Computed values

| compound | space group | theory | remark | result |
|---|---|---|---|---|
| CrKS3 | Immm | HSE | - | calculated band gap 1.87 eV |
| Cu7AgF12 | R-3 | r2SCAN+U | - | magnetization 0.20 T; Fermi-level spin polarization -100 % |
| NiPdO | P4/mmm | r²SCAN | - | O quadrupolar coupling constant C_Q (absolute value) 3.34 MHz; max. NQR freq. (O) 1.00 MHz |
| ScSe3 | Cmcm | r2SCAN+rVV10 | - | mean net atomic charge of Sc from Bader analysis 1.76 e; mean net atomic charge of Se from Bader analysis -0.59 e |
| TlNaF4 | P3121 | r²SCAN | - | C11 101 GPa; C12 45.5 GPa; C13 54.3 GPa; C33 84.7 GPa; C44 36.6 GPa; C14 -11.2 GPa |
| Y4IrTeSe2 | P2/m | r2SCAN+rVV10 | - | DOS(E_F) (with SOC) 0.50 per eV per atom |
| TiTa2Nb3 | C2/m | r²SCAN | - | ħω_p (intraband, unscreened) 4.92 eV; minimum unscreened plasma energy over polarizations 4.64 eV; lowest plasmon energy 13.72 eV; plasmonic FOM (−Re ε/Im ε) at 633 nm 0.46; total solar absorptance of an opaque surface 31 %; daylight transmittance of a 10 nm film 32 % |
| Mn6O5F7 | P1 | r2SCAN+U | - | d_NN(Mn–O) 1.84 Å; d_NN(Mn–F) 1.95 Å |
| C11H14CuN4O7 | P-1 | r2SCAN+rVV10 | - | calculated band gap 1.77 eV |
| Sr2C3 | Fdd2 | r²SCAN | elastically unstable | C11 115 GPa; C12 64.8 GPa; C13 16.2 GPa; C22 101 GPa; C23 32.7 GPa; C33 92.8 GPa |
| C13H22O2 | P21 | r2SCAN+rVV10 | - | volume per atom 7.6 A^3/atom |
| Cu5Sb | Cmmm | r²SCAN | - | electric field gradient (EFG) V_zz at antimony nuclei 4.73 ×10²¹ V/m²; asymmetry parameter of the electric field gradient at Sb 0.22; Sb quadrupolar coupling constant C_Q (absolute value) 62.1 MHz; max. NQR freq. (Sb) 18.5 MHz |
| AlNi2Y4Ge4 | C2/m | r²SCAN | - | electric field gradient (EFG) V_zz at nickel nuclei -2.31 ×10²¹ V/m²; asymmetry parameter of the electric field gradient at Ni 0.42; Ni quadrupolar coupling constant C_Q (absolute value) 9.03 MHz; max. NQR freq. (Ni) 4.65 MHz; electric field gradient (EFG) V_zz at aluminum nuclei -1.57 ×10²¹ V/m²; asymmetry parameter of the electric field gradient at Al 0.62 |
| AgMgY | P-62m | r²SCAN | - | (ρλ)_max (worst transport axis) 22.1 ×10⁻¹⁶ Ω m² |
| NiMg2O3 | Immm | r2SCAN+U | - | C11 357 GPa; C12 100 GPa; C13 85.8 GPa; C22 337 GPa; C23 99.7 GPa; C33 352 GPa |
| YCaS2 | P63/mmc | r²SCAN | - | formation enthalpy -2.29 eV per atom |
| V2Cu2CaO8 | P21/c | r2SCAN+U | - | calculated direct gap E_g^dir 2.00 eV |
| C24H20Mn3N10O10 | P-1 | r2SCAN+rVV10 | - | C45 5.9 GPa; C46 -2.0 GPa; C56 -1.8 GPa |
| PtLa2Ge3 | Fmmm | r²SCAN | - | germanium 4s occupation number per atom 1.3; centroid of the occupied Ge 4s PDOS (E_F = 0) -9.13 eV; germanium 4p occupation number per atom 2.8; centroid of the occupied Ge 4p PDOS (E_F = 0) -3.18 eV |
| V5RbTe8 | C2/m | r2SCAN+rVV10 | - | volume per atom 26.7 A^3/atom |
| AuCuCa2 | P21/m | r²SCAN | - | ħω_p (intraband, unscreened) 4.55 eV; minimum unscreened plasma energy over polarizations 3.74 eV; lowest plasmon energy 8.48 eV; plasmonic FOM (−Re ε/Im ε) at 633 nm 0.45; total solar absorptance of an opaque surface 36 %; daylight transmittance of a 10 nm film 38 % |
| RhPt12In3 | P4/mmm | r²SCAN | - | electric field gradient (EFG) V_zz at rhodium nuclei 1.08 ×10²¹ V/m²; asymmetry parameter of the electric field gradient at Rh 0.00 |
| Ga3Cu4Y2Si | P-4m2 | r²SCAN | - | interband part of Im ε(ω) at a photon energy of 0.5 eV 56; interband part of Im ε(ω) at a photon energy of 0.75 eV 36; interband part of Im ε(ω) at a photon energy of 1 eV 25; interband part of Im ε(ω) at a photon energy of 1.25 eV 17; interband part of Im ε(ω) at a photon energy of 1.5 eV 14; interband part of Im ε(ω) at a photon energy of 2 eV 14 |
| LaRhZnSi2 | I-4m2 | r²SCAN | metallic, and in good metals electrons carry most of the heat | bulk modulus divided by modulus of rigidity 1.96; v_l 5.50 km s⁻¹; shear sound velocity 3.03 km s⁻¹; v_m 3.38 km s⁻¹; Debye temperature θ_D 385 K; minimum lattice thermal conductivity 0.94 W m⁻¹ K⁻¹ |